DFT results

Task: estimate the HISS result for the (110) surface plane of ordered MgS₀.₅Te₀.₅ in I-42d (8.6 Å film).
Answer: electron affinity 2.86 eV

Task: estimate the HISS result for NaInGe in F-43m.
Answer: density of states within about 0.4 eV of the Fermi level 0.038 states/eV per atom

Q: What does r2SCAN give for SiBiTe₃ in P-31m (remark: doubtful: it includes the strain energy of another functional's geometry)?
A: The formation energy is -0.23 eV/atom.

Task: estimate the r2SCAN+rVV10 result for the (10-10) surface plane of PtNi₃ in R-3m (6.0 Å film).
Answer: density of states within about 0.2 eV of the Fermi level 0.854 states/eV per atom, spin polarisation near the Fermi level -59.79 % and largest spin moment on one atom 1.090 μB

Task: estimate the SevenNet-0 (machine-learned potential) result for a neutral Zn-on-S antisite (ZnS) (next to 1 Mg and 3 Zn) in ordered Mg₀.₁₂₅Cd₀.₁₂₅Zn₀.₇₅S in P-42m (32-atom cell, from the pure elements).
Answer: formation energy 3.72 eV

Task: estimate the HSE06 result for the (110) surface of Ta2VFe in P4/mmm (8.7 Å film) (remark: doubtful).
Answer: work function 4.55 eV

Task: estimate the LAK result for a neutral Fe-on-Ti antisite (FeTi) (13-fold site) in Ti₃Fe₂Al in P4/mmm (24-atom cell).
Answer: density of states within about 0.4 eV of the Fermi level 0.633 states/eV per atom, spin polarisation near the Fermi level -0.29 %, net spin moment of the cell 7.625 μB and largest spin moment on one atom 2.952 μB

Q: What does PBEsol give for Hf4NbMoC5N in P1?
A: The formation energy is -0.76 eV/atom.

Task: estimate the PBEsol result for a neutral In vacancy in SrAgIn2 in Cmcm (32-atom cell, from the pure elements).
Answer: formation energy 1.25 eV

Task: estimate the r2SCAN result for a substitutional Sb impurity at the Ge site (SbGe) in germanium oxide in I-4 (1 in 12).
Answer: lattice constant a 8.912 Å, lattice constant c 5.272 Å, mean distance from the doped site to its 4 nearest neighbours 1.968 Å and change in volume per atom 1.915 %

Task: estimate the PBEsol result for the (110) surface of BaScAuTe3 in Cmcm (8.3 Å film).
Answer: surface energy 0.43 J/m2

Task: estimate the r2SCAN+rVV10 result for NbNiCuAl in F-43m.
Answer: volume 13.4 Å³/atom

Q: What does PET-OMat-S (machine-learned potential) give for a neutral Mg-on-Pd antisite (MgPd) (site 5 of 5) in Mg₃Pd₁₂Al in P4/mmm (32-atom cell, from the pure elements)?
A: The formation energy is -0.99 eV.

Task: estimate the r2SCAN result for Ga₅NAs₄ in Imm2.
Answer: density of states within about 0.2 eV of the Fermi level 0.013 states/eV per atom

Task: estimate the HSE06 result for a neutral In vacancy (VIn) (4-fold site) in In₂Ga₄N₅As in P3 (36-atom cell).
Answer: calculated gap between filled and empty levels 0.586 eV, net spin moment of the cell 3 μB and largest spin moment on one atom 0.664 μB

Q: What does r2SCAN give for Hf₂ZrCo₄Si₄ in Immm?
A: The lattice constant a is 3.743 Å, the lattice constant b is 6.427 Å and the lattice constant c is 12.56 Å.